Crystal & Space group & Method & E_f [eV per atom] \\
\hline
GaInLiGeAs & R3m & r²SCAN+rVV10 & -0.3 \\
Bi₅AgTe₂ & R3m & r²SCAN+rVV10 & -0.1 \\